Relaxed structures from a DFT study of Ti at the coincidence interface of Ir(111) with Ti(0001)

They can include metastable forms and reference structures, such as a clean host or a free molecule. Learned potentials proposed many of the starting structures, and made any amorphous part.

A periodic cell (Ir95Ti53), relaxed in r2SCAN with the first 29 atoms held:
148
Lattice="10.8748 0 0 -5.4374 9.4178 0 -5.4374 3.1393 22.3239" pbc="T T T"
Ti -0.002 6.284 19.04
Ti -1.006 3.312 19.089
Ti 2.098 4.224 19.104
Ti -5.723 4.814 19.077
Ti -2.835 5.494 19.104
Ti 3.073 6.9 19.089
Ti -4.778 7.693 19.085
Ti -2.073 8.639 19.089
Ti 0.731 9.132 19.104
Ti -7.268 9.715 19.085
Ti -4.272 10.86 19.085
Ti -1.306 11.481 19.077
Ti -9.289 11.973 19.077
Ir 2.733 3.051 21.202
Ir 5.435 3.144 21.175
Ir -2.685 3.217 21.197
Ir 0.084 3.154 21.236
Ir -4.169 5.532 21.202
Ir -1.327 5.504 21.198
Ir 1.336 5.526 21.198
Ir 3.996 5.493 21.197
Ir -2.755 7.774 21.236
Ir -0.015 7.821 21.198
Ir 2.666 7.923 21.236
Ir -1.316 10.141 21.197
Ir 1.43 10.268 21.202
Ir -5.53 7.881 21.323
Ir -4.059 10.115 21.323
Ir -6.73 10.272 21.323
Ir -0.021 1.57 1.168
Ir 2.698 1.587 1.169
Ir 5.457 1.579 1.168
Ir 8.157 1.562 1.17
Ir -1.404 3.925 1.195
Ir 1.317 3.92 1.195
Ir 4.064 3.915 1.171
Ir 6.783 3.953 1.169
Ir -2.715 6.331 1.205
Ir -0.001 6.29 1.229
Ir 2.746 6.259 1.196
Ir 5.448 6.302 1.171
Ir 1.391 8.617 1.193
Ir 4.094 8.634 1.171
Ir -4.08 8.665 1.169
Ir -1.348 8.685 1.195
Ir 1.352 0.808 3.381
Ir 4.08 0.816 3.39
Ir 6.797 0.796 3.395
Ir 9.509 0.792 3.388
Ir -0.019 3.144 3.39
Ir 8.141 3.144 3.394
Ir 2.714 3.153 3.401
Ir 5.436 3.152 3.395
Ir -1.371 5.51 3.395
Ir 1.363 5.5 3.398
Ir 4.086 5.498 3.392
Ir 6.797 5.512 3.393
Ir -2.719 7.882 3.388
Ir 0.007 7.871 3.399
Ir 2.733 7.851 3.393
Ir 5.441 7.864 3.386
Ir -1.357 2.377 5.609
Ir 1.359 2.361 5.608
Ir 4.078 2.365 5.616
Ir 6.798 2.379 5.614
Ir -2.733 4.739 5.605
Ir -0.022 4.73 5.572
Ir 2.716 4.704 5.609
Ir 5.442 4.732 5.588
Ir -4.091 7.087 5.603
Ir -1.371 7.091 5.592
Ir 1.367 7.077 5.599
Ir 4.076 7.073 5.605
Ir -5.436 9.437 5.607
Ir -2.721 9.423 5.575
Ir 0.013 9.444 5.608
Ir 2.733 9.441 5.605
Ir -0.023 1.595 7.836
Ir 2.731 1.583 7.836
Ir 5.456 1.597 7.83
Ir 8.157 1.609 7.834
Ir 1.341 3.906 7.825
Ir -1.389 3.971 7.808
Ir 6.777 3.955 7.828
Ir -2.752 6.326 7.809
Ir -0.016 6.305 7.754
Ir 2.708 6.253 7.799
Ir 5.417 6.278 7.826
Ir 4.093 8.63 7.837
Ir -4.065 8.67 7.823
Ir -1.328 8.673 7.801
Ir 1.4 8.664 7.801
Ir 4.082 3.916 7.854
Ti 2.659 3.117 9.93
Ir 1.272 5.49 9.964
Ir -1.38 5.614 10.012
Ir 0.079 7.865 10.005
Ir -0.069 3.159 10.115
Ir 5.454 3.15 10.15
Ir -2.733 3.254 10.139
Ir 3.972 5.414 10.141
Ir -4.144 5.565 10.132
Ir 2.774 7.784 10.073
Ir -5.416 7.907 10.14
Ir -2.687 7.961 10.08
Ir -6.766 10.197 10.129
Ir -4.093 10.237 10.141
Ir -1.294 10.218 10.133
Ir 1.44 10.233 10.123
Ti -2.127 2.026 12.22
Ti -1.166 4.806 12.238
Ti 1.89 5.846 12.227
Ti 4.711 6.548 12.221
Ti -3.361 7.029 12.213
Ti 2.35 8.744 12.23
Ti 0.283 10.826 12.248
Ti 0.936 2.869 12.306
Ti 3.911 3.652 12.296
Ti -4.122 4.2 12.271
Ti -0.645 7.921 12.252
Ti -5.455 9.375 12.3
Ti -2.62 10.152 12.256
Ti -3.77 2.562 14.5
Ti -0.874 3.285 14.543
Ti 2.107 4.101 14.506
Ti 5.062 4.841 14.511
Ti -2.864 5.521 14.496
Ti 0.03 6.215 14.459
Ti 2.998 6.99 14.516
Ti -2.139 8.448 14.537
Ti 0.801 9.111 14.505
Ti -1.287 11.329 14.52
Ti -4.968 7.702 14.555
Ti -7.13 9.825 14.551
Ti -4.225 10.602 14.586
Ti 0.848 2.966 16.801
Ti 3.764 3.665 16.834
Ti -4.128 4.311 16.825
Ti -1.228 5.034 16.779
Ti 1.69 5.821 16.77
Ti -6.237 6.543 16.83
Ti -3.297 7.189 16.799
Ti -0.462 7.939 16.768
Ti 2.443 8.647 16.796
Ti -2.553 10.144 16.831
Ti 0.374 10.822 16.83
Ti -7.526 11.525 16.83
Ti -5.446 9.401 16.872

A slab (Ir95Ti53, net moment 14.1 μB), relaxed in r2SCAN with the first 29 atoms held:
148
Lattice="10.8748 0 0 -5.4374 9.4178 0 0 0 33.02" pbc="T T F"
Ti -0.003 6.283 13.247
Ti 9.043 0.296 13.292
Ti 1.164 1.442 13.292
Ti 4.13 2.063 13.284
Ti 7.022 2.554 13.284
Ti -1.007 3.311 13.296
Ti 2.098 4.223 13.311
Ti 5.151 4.813 13.284
Ti -2.836 5.494 13.311
Ti 3.072 6.899 13.296
Ti 6.096 7.692 13.292
Ti -2.074 8.638 13.296
Ti 0.731 9.131 13.311
Ir 4.12 0.722 15.404
Ir 6.867 0.849 15.409
Ir 2.732 3.05 15.409
Ir 5.435 3.143 15.382
Ir 0.083 3.153 15.443
Ir 8.189 3.216 15.404
Ir -1.328 5.503 15.405
Ir 1.335 5.525 15.405
Ir 3.995 5.492 15.404
Ir 6.705 5.531 15.409
Ir -2.756 7.773 15.443
Ir -0.016 7.82 15.405
Ir 2.665 7.922 15.443
Ir 1.378 0.697 15.53
Ir 9.582 0.853 15.53
Ir 5.344 7.88 15.53
Ti 10.87 0.001 6.512
Ti 2.9 0.744 6.529
Ti 5.835 1.45 6.532
Ti 8.773 2.146 6.531
Ti 0.823 2.898 6.498
Ti 3.767 3.636 6.532
Ti 6.695 4.335 6.532
Ti -1.259 5.064 6.499
Ti 1.674 5.802 6.5
Ti 4.622 6.529 6.531
Ti -3.347 7.253 6.497
Ti -0.43 7.974 6.5
Ti 2.51 8.688 6.497
Ti -0.005 6.279 8.648
Ti 9.204 0.443 8.681
Ti 1.211 1.224 8.68
Ti 4.165 1.935 8.685
Ti 7.109 2.645 8.686
Ti -0.856 3.383 8.66
Ti 2.062 4.1 8.656
Ti 5.023 4.839 8.686
Ti -2.926 5.58 8.656
Ti 2.929 6.993 8.66
Ti 5.884 7.754 8.679
Ti -2.09 8.465 8.66
Ti 0.851 9.159 8.657
Ti 2.872 0.747 11.037
Ti 5.811 1.42 11.047
Ti 8.789 2.122 11.038
Ti 0.835 2.974 11.012
Ti 3.753 3.676 11.046
Ti 6.737 4.329 11.047
Ti -1.244 5.04 10.996
Ti 1.692 5.828 10.996
Ti 4.64 6.558 11.039
Ti -3.289 7.208 11.012
Ti -0.459 7.976 10.996
Ti 2.441 8.663 11.013
Ti 10.871 0.002 11.077
Ir 5.451 0.018 17.704
Ir 8.161 0.048 17.727
Ir 1.391 2.331 17.723
Ir 4.093 2.349 17.708
Ir -1.351 2.4 17.725
Ir 6.795 2.38 17.708
Ir 0.018 4.713 17.705
Ir 2.721 4.693 17.7
Ir 5.417 4.702 17.709
Ir 8.134 4.72 17.699
Ir -1.372 7.052 17.697
Ir 1.347 7.088 17.697
Ir 4.032 7.055 17.731
Ir 6.759 7.052 17.73
Ir -2.691 9.393 17.729
Ir -0.001 0.01 17.761
Ir 0.004 1.569 19.922
Ir 2.727 1.561 19.927
Ir 5.445 1.573 19.921
Ir 8.164 1.594 19.927
Ir -1.356 3.946 19.925
Ir 1.354 3.924 19.925
Ir 4.068 3.923 19.921
Ir 6.795 3.938 19.921
Ir -2.734 6.291 19.908
Ir -0.001 6.28 19.922
Ir 2.71 6.281 19.908
Ir 5.418 6.28 19.93
Ir -4.078 8.632 19.939
Ir -1.347 8.626 19.923
Ir 1.364 8.638 19.924
Ir 4.072 8.64 19.939
Ir 4.077 0.788 22.149
Ir 6.798 0.787 22.15
Ir 5.436 3.147 22.144
Ir 1.36 0.792 22.154
Ir 9.514 0.795 22.155
Ir 2.707 3.148 22.152
Ir -0.001 3.156 22.157
Ir 8.163 3.152 22.151
Ir -1.353 5.496 22.156
Ir 1.351 5.494 22.154
Ir 4.073 5.495 22.15
Ir 6.799 5.498 22.15
Ir -2.714 7.848 22.154
Ir -0.001 7.84 22.154
Ir 2.712 7.848 22.154
Ir 5.436 7.85 22.154
Ir 8.156 0.004 24.35
Ir 5.435 4.714 24.35
Ir -0.001 0.007 24.356
Ir 2.718 0.002 24.351
Ir -1.35 2.376 24.358
Ir 1.346 2.374 24.36
Ir 4.072 2.361 24.354
Ir 6.802 2.364 24.354
Ir -2.7 4.717 24.36
Ti -0.003 4.713 24.433
Ir 2.696 4.714 24.359
Ir -1.35 7.049 24.361
Ir 1.351 7.047 24.361
Ir -4.077 7.066 24.357
Ir 4.073 7.065 24.356
Ir 0.001 9.415 24.356
Ir -0.002 1.588 26.528
Ir 2.722 1.565 26.52
Ir 5.439 1.574 26.517
Ir 8.152 1.566 26.52
Ir -1.345 3.939 26.537
Ir 1.339 3.936 26.537
Ir 4.086 3.927 26.519
Ir 6.786 3.929 26.52
Ir -2.707 6.278 26.53
Ir -0.001 6.262 26.539
Ir 2.706 6.273 26.529
Ir 5.437 6.276 26.518
Ir -4.073 8.64 26.519
Ir -1.363 8.646 26.521
Ir 1.366 8.643 26.522
Ir 4.071 8.639 26.519

A slab (Ir95Ti53, net moment 14.1 μB), relaxed in r2SCAN with the first 29 atoms held:
148
Lattice="10.8748 0 0 -5.4374 9.4178 0 0 0 33.02" pbc="T T F"
Ti -0.003 6.283 13.247
Ti 9.043 0.296 13.292
Ti 1.164 1.442 13.292
Ti 4.13 2.063 13.284
Ti 7.022 2.554 13.284
Ti -1.007 3.311 13.296
Ti 2.098 4.223 13.311
Ti 5.151 4.813 13.284
Ti -2.836 5.494 13.311
Ti 3.072 6.899 13.296
Ti 6.096 7.692 13.292
Ti -2.074 8.638 13.296
Ti 0.731 9.131 13.311
Ir 4.12 0.722 15.404
Ir 6.867 0.849 15.409
Ir 2.732 3.05 15.409
Ir 5.435 3.143 15.382
Ir 0.083 3.153 15.443
Ir 8.189 3.216 15.404
Ir -1.328 5.503 15.405
Ir 1.335 5.525 15.405
Ir 3.995 5.492 15.404
Ir 6.705 5.531 15.409
Ir -2.756 7.773 15.443
Ir -0.016 7.82 15.405
Ir 2.665 7.922 15.443
Ir 1.378 0.697 15.53
Ir 9.582 0.853 15.53
Ir 5.344 7.88 15.53
Ti 2.896 0.735 6.529
Ti 5.83 1.442 6.532
Ti 8.768 2.138 6.53
Ti 0.818 2.89 6.497
Ti 3.762 3.628 6.53
Ti 6.691 4.326 6.531
Ti -1.264 5.056 6.498
Ti 1.669 5.793 6.499
Ti 4.617 6.522 6.53
Ti -3.353 7.244 6.497
Ti -0.435 7.965 6.499
Ti 2.505 8.681 6.497
Ti 5.427 9.411 6.511
Ti -0.009 6.272 8.648
Ti 9.199 0.436 8.68
Ti 1.207 1.217 8.679
Ti 4.161 1.928 8.685
Ti 7.105 2.638 8.686
Ti -0.86 3.376 8.659
Ti 2.058 4.093 8.656
Ti 5.019 4.832 8.685
Ti -2.931 5.574 8.656
Ti 2.924 6.986 8.659
Ti 5.879 7.747 8.679
Ti -2.094 8.457 8.659
Ti 0.846 9.152 8.656
Ti 2.869 0.743 11.038
Ti 5.808 1.416 11.048
Ti 8.787 2.118 11.038
Ti 0.833 2.97 11.012
Ti 3.751 3.673 11.046
Ti 6.734 4.326 11.047
Ti -1.247 5.035 10.996
Ti 1.69 5.824 10.996
Ti 4.637 6.554 11.038
Ti -3.291 7.204 11.013
Ti -0.462 7.973 10.997
Ti 2.438 8.659 11.014
Ti 5.431 9.416 11.076
Ir 5.45 0.015 17.704
Ir 8.163 0.045 17.727
Ir 1.39 2.331 17.724
Ir 4.092 2.348 17.707
Ir -1.348 2.398 17.729
Ir 6.794 2.378 17.726
Ir 0.018 4.712 17.7
Ir 2.72 4.693 17.702
Ir 5.416 4.705 17.707
Ir 8.135 4.721 17.703
Ir -1.372 7.05 17.698
Ir 1.348 7.086 17.699
Ir 4.036 7.058 17.727
Ir 6.754 7.054 17.726
Ir -2.693 9.391 17.729
Ir -0.001 0.003 17.759
Ir 0.007 1.576 19.935
Ir 2.725 1.558 19.925
Ir 5.443 1.57 19.924
Ir 8.163 1.59 19.929
Ir -1.357 3.945 19.919
Ir 1.359 3.922 19.922
Ir 4.068 3.922 19.916
Ir 6.792 3.939 19.924
Ir -2.725 6.29 19.923
Ir -0.001 6.282 19.919
Ir 2.703 6.276 19.922
Ir 5.417 6.283 19.927
Ir -4.078 8.631 19.945
Ir -1.351 8.624 19.923
Ir 1.364 8.636 19.919
Ir 4.074 8.635 19.935
Ir 4.093 0.795 22.12
Ir 6.796 0.786 22.146
Ir 9.5 0.798 22.126
Ir 2.716 3.138 22.149
Ir 5.435 3.143 22.14
Ir 8.154 3.146 22.146
Ir 4.079 5.497 22.149
Ir 6.795 5.483 22.122
Ir 1.361 0.784 22.161
Ir -0.001 3.142 22.153
Ir -1.363 5.5 22.153
Ir 1.357 5.497 22.154
Ir -2.721 7.852 22.161
Ir -0.006 7.853 22.153
Ir 2.719 7.851 22.154
Ir 5.438 7.852 22.162
Ir 5.431 0.011 24.344
Ir 8.161 0.012 24.343
Ir 4.082 2.347 24.341
Ir 9.511 2.35 24.343
Ir 5.444 4.713 24.342
Ir 8.143 4.715 24.343
Ir 1.36 2.344 24.364
Ir 6.795 2.359 24.366
Ir -0.005 4.711 24.363
Ir 2.721 4.708 24.361
Ir -4.08 7.091 24.414
Ir -1.369 7.072 24.367
Ir 1.358 7.07 24.363
Ir 4.087 7.072 24.364
Ir -5.416 9.409 24.413
Ir -2.739 9.407 24.413
Ir 0.003 1.608 26.528
Ir 2.715 1.605 26.529
Ir 5.422 1.562 26.522
Ir 8.172 1.564 26.523
Ir -1.365 3.926 26.537
Ir 1.356 3.919 26.534
Ir 4.08 3.923 26.536
Ir 6.796 3.947 26.522
Ir -2.688 6.269 26.53
Ir -0.005 6.284 26.535
Ir 2.726 6.285 26.534
Ir 5.406 6.268 26.528
Ir -1.33 8.617 26.529
Ir 1.361 8.639 26.539
Ir 4.049 8.616 26.53
Ti -4.079 8.636 26.607

A slab (Ir96Ti53, net moment 13.8 μB), relaxed in r2SCAN with the first 29 atoms held:
149
Lattice="10.8748 0 0 -5.4374 9.4178 0 0 0 33.02" pbc="T T F"
Ti -0.003 6.283 13.247
Ti 9.043 0.296 13.292
Ti 1.164 1.442 13.292
Ti 4.13 2.063 13.284
Ti 7.022 2.554 13.284
Ti -1.007 3.311 13.296
Ti 2.098 4.223 13.311
Ti 5.151 4.813 13.284
Ti -2.836 5.494 13.311
Ti 3.072 6.899 13.296
Ti 6.096 7.692 13.292
Ti -2.074 8.638 13.296
Ti 0.731 9.131 13.311
Ir 4.12 0.722 15.404
Ir 6.867 0.849 15.409
Ir 2.732 3.05 15.409
Ir 5.435 3.143 15.382
Ir 0.083 3.153 15.443
Ir 8.189 3.216 15.404
Ir -1.328 5.503 15.405
Ir 1.335 5.525 15.405
Ir 3.995 5.492 15.404
Ir 6.705 5.531 15.409
Ir -2.756 7.773 15.443
Ir -0.016 7.82 15.405
Ir 2.665 7.922 15.443
Ir 1.378 0.697 15.53
Ir 9.582 0.853 15.53
Ir 5.344 7.88 15.53
Ti 8.766 2.173 4.751
Ti 10.777 0.066 6.442
Ti 0.707 2.861 6.417
Ti -1.276 4.936 6.411
Ti 2.544 8.807 6.416
Ti 2.832 0.721 6.537
Ti 5.955 1.496 6.451
Ti 3.805 3.615 6.51
Ti 6.771 4.242 6.451
Ti 1.636 5.772 6.48
Ti 4.622 6.572 6.517
Ti -3.287 7.192 6.508
Ti -0.403 8.045 6.502
Ti 8.771 2.146 7.032
Ti 4.167 1.874 8.645
Ti 2.098 4.048 8.608
Ti 5.05 4.883 8.64
Ti -2.906 5.467 8.638
Ti -0.061 6.304 8.606
Ti 2.868 6.985 8.61
Ti 5.944 7.773 8.647
Ti 0.919 9.222 8.639
Ti 1.124 1.246 8.666
Ti -2.083 8.459 8.672
Ti 9.256 0.234 8.84
Ti 6.912 2.704 8.85
Ti -0.705 3.508 8.821
Ti 2.862 0.758 11.033
Ti 8.791 2.115 10.961
Ti 0.898 2.969 11.024
Ti 3.79 3.677 11.029
Ti -1.246 5.091 11.012
Ti 1.679 5.797 10.976
Ti 4.615 6.593 11.015
Ti -3.286 7.189 11.006
Ti -0.443 7.981 10.99
Ti 2.397 8.624 11.025
Ti 5.766 1.382 11.058
Ti 6.722 4.389 11.06
Ti -5.386 9.407 11.084
Ir 5.451 0.017 17.704
Ir 8.162 0.047 17.728
Ir 1.389 2.33 17.727
Ir 4.093 2.348 17.708
Ir -1.35 2.399 17.729
Ir 6.795 2.379 17.708
Ir 0.018 4.712 17.701
Ir 2.72 4.694 17.704
Ir 5.417 4.704 17.707
Ir 8.134 4.721 17.705
Ir -1.373 7.05 17.701
Ir 1.347 7.086 17.701
Ir 4.035 7.059 17.729
Ir 6.754 7.054 17.727
Ir -2.693 9.392 17.729
Ir -0.002 0.005 17.76
Ir 0.003 1.578 19.936
Ir 2.73 1.56 19.927
Ir 5.445 1.572 19.921
Ir 8.161 1.592 19.927
Ir -1.359 3.944 19.923
Ir 1.358 3.922 19.924
Ir 4.071 3.921 19.92
Ir 6.792 3.937 19.92
Ir -2.726 6.287 19.924
Ir -0.001 6.283 19.921
Ir 2.703 6.277 19.923
Ir 5.418 6.28 19.927
Ir -4.077 8.632 19.936
Ir -1.348 8.629 19.923
Ir 1.364 8.64 19.924
Ir 4.072 8.639 19.936
Ir 4.079 0.789 22.147
Ir 6.796 0.789 22.148
Ir 2.717 3.143 22.148
Ir 5.436 3.143 22.142
Ir 8.153 3.146 22.147
Ir 4.076 5.495 22.147
Ir 6.795 5.498 22.148
Ir 1.361 0.788 22.152
Ir 9.513 0.791 22.152
Ir -0.001 3.147 22.151
Ir -1.36 5.498 22.151
Ir 1.357 5.498 22.151
Ir 5.435 7.85 22.152
Ir -2.717 7.85 22.152
Ir -0.001 7.852 22.151
Ir 2.714 7.85 22.152
Ir -0.002 0.005 24.358
Ir 2.72 0.003 24.358
Ir 5.438 0.004 24.359
Ir 8.154 0.005 24.359
Ir -1.361 2.361 24.358
Ir 1.359 2.358 24.359
Ir 4.078 2.358 24.357
Ir 6.795 2.361 24.357
Ir -2.721 4.715 24.359
Ir -0.002 4.714 24.361
Ir 2.717 4.711 24.359
Ir 5.434 4.712 24.357
Ir -4.08 7.067 24.359
Ir -1.359 7.067 24.361
Ir 1.357 7.067 24.361
Ir 4.075 7.066 24.358
Ir 0 1.574 26.53
Ir 2.718 1.573 26.529
Ir 5.439 1.574 26.529
Ir 8.156 1.574 26.529
Ir -1.362 3.929 26.531
Ir 1.357 3.927 26.531
Ir 4.077 3.926 26.529
Ir 6.795 3.93 26.529
Ir -2.72 6.286 26.532
Ir -0.001 6.283 26.532
Ir 2.719 6.28 26.531
Ir 5.436 6.283 26.529
Ir -4.079 8.637 26.529
Ir -1.359 8.639 26.531
Ir 1.361 8.636 26.532
Ir 4.077 8.637 26.53

A slab (Ir96Ti53, net moment 13.7 μB), relaxed in r2SCAN with the first 29 atoms held:
149
Lattice="10.8748 0 0 -5.4374 9.4178 0 0 0 33.02" pbc="T T F"
Ti -0.003 6.283 13.247
Ti 9.043 0.296 13.292
Ti 1.164 1.442 13.292
Ti 4.13 2.063 13.284
Ti 7.022 2.554 13.284
Ti -1.007 3.311 13.296
Ti 2.098 4.223 13.311
Ti 5.151 4.813 13.284
Ti -2.836 5.494 13.311
Ti 3.072 6.899 13.296
Ti 6.096 7.692 13.292
Ti -2.074 8.638 13.296
Ti 0.731 9.131 13.311
Ir 4.12 0.722 15.404
Ir 6.867 0.849 15.409
Ir 2.732 3.05 15.409
Ir 5.435 3.143 15.382
Ir 0.083 3.153 15.443
Ir 8.189 3.216 15.404
Ir -1.328 5.503 15.405
Ir 1.335 5.525 15.405
Ir 3.995 5.492 15.404
Ir 6.705 5.531 15.409
Ir -2.756 7.773 15.443
Ir -0.016 7.82 15.405
Ir 2.665 7.922 15.443
Ir 1.378 0.697 15.53
Ir 9.582 0.853 15.53
Ir 5.344 7.88 15.53
Ti 2.53 8.723 4.733
Ti 5.907 1.372 6.444
Ti 8.748 2.033 6.437
Ti 1.712 5.929 6.4
Ti 4.522 6.597 6.449
Ti -0.329 8.023 6.407
Ti 5.315 9.393 6.441
Ti 2.941 0.724 6.509
Ti 0.79 2.873 6.469
Ti 3.76 3.69 6.519
Ti 6.751 4.278 6.534
Ti -1.221 5.133 6.503
Ti -3.431 7.224 6.499
Ti 2.495 8.69 7.013
Ti 1.25 1.182 8.631
Ti 4.188 1.993 8.635
Ti -0.906 3.397 8.615
Ti 1.987 4.105 8.601
Ti 5.088 4.87 8.65
Ti 0.079 6.358 8.619
Ti -2.106 8.395 8.616
Ti 7.128 2.54 8.663
Ti -2.916 5.569 8.664
Ti 5.788 7.771 8.659
Ti 9.342 0.581 8.845
Ti 2.981 6.778 8.813
Ti 0.617 9.233 8.806
Ti 2.433 8.657 10.924
Ti 2.908 0.751 11.019
Ti 0.82 2.937 10.991
Ti 3.735 3.709 11.024
Ti 6.735 4.31 11.041
Ti -1.22 5.051 10.983
Ti 1.644 5.791 11.007
Ti -3.31 7.216 11.005
Ti -0.503 7.938 11.008
Ti 5.789 1.475 11.058
Ti 8.784 2.171 11.05
Ti 4.689 6.546 11.051
Ti -5.385 9.411 11.086
Ir 5.451 0.018 17.705
Ir 8.162 0.047 17.727
Ir 1.389 2.331 17.727
Ir 4.093 2.348 17.707
Ir -1.35 2.399 17.73
Ir 6.795 2.379 17.708
Ir 0.018 4.713 17.701
Ir 2.72 4.694 17.704
Ir 5.417 4.704 17.707
Ir 8.135 4.721 17.704
Ir -1.373 7.051 17.702
Ir 1.347 7.087 17.701
Ir 4.035 7.059 17.73
Ir 6.754 7.054 17.727
Ir -2.693 9.392 17.729
Ir -0.002 0.004 17.76
Ir 0.003 1.578 19.936
Ir 2.73 1.56 19.926
Ir 5.445 1.573 19.921
Ir 8.161 1.592 19.927
Ir -1.359 3.944 19.924
Ir 1.359 3.922 19.923
Ir 4.071 3.922 19.92
Ir 6.792 3.937 19.921
Ir -2.726 6.287 19.924
Ir -0.001 6.283 19.921
Ir 2.703 6.277 19.923
Ir 5.418 6.28 19.927
Ir -4.077 8.632 19.936
Ir -1.348 8.629 19.923
Ir 1.365 8.641 19.924
Ir 4.071 8.64 19.936
Ir 4.079 0.789 22.147
Ir 6.796 0.789 22.148
Ir 2.717 3.143 22.148
Ir 5.436 3.144 22.142
Ir 8.153 3.146 22.148
Ir 4.075 5.496 22.148
Ir 6.795 5.499 22.148
Ir 1.361 0.789 22.152
Ir 9.513 0.791 22.152
Ir -0.001 3.147 22.151
Ir -1.36 5.498 22.151
Ir 1.357 5.498 22.151
Ir -2.717 7.85 22.152
Ir -0.001 7.852 22.151
Ir 2.714 7.85 22.152
Ir 5.435 7.85 22.152
Ir -0.001 0.005 24.358
Ir 2.72 0.004 24.358
Ir 5.438 0.005 24.359
Ir 8.154 0.006 24.359
Ir -1.361 2.362 24.359
Ir 1.359 2.359 24.359
Ir 4.078 2.358 24.357
Ir 6.795 2.361 24.357
Ir -2.721 4.715 24.359
Ir -0.002 4.714 24.361
Ir 2.717 4.711 24.359
Ir 5.434 4.712 24.357
Ir -4.08 7.067 24.359
Ir -1.359 7.068 24.361
Ir 1.358 7.067 24.361
Ir 4.075 7.067 24.358
Ir 0 1.574 26.53
Ir 2.718 1.573 26.529
Ir 5.439 1.574 26.529
Ir 8.157 1.574 26.529
Ir -1.362 3.929 26.531
Ir 1.357 3.927 26.531
Ir 4.077 3.927 26.529
Ir 6.795 3.93 26.529
Ir -2.72 6.286 26.532
Ir -0.001 6.283 26.532
Ir 2.719 6.281 26.531
Ir 5.436 6.283 26.529
Ir -4.079 8.638 26.529
Ir -1.359 8.639 26.531
Ir 1.361 8.636 26.532
Ir 4.078 8.637 26.53
